First-principles data

## MoV5 (space group P-3m1)
LDA results
electronic density of states near the Fermi level (within about 0.4 eV): 1.408 states/eV per atom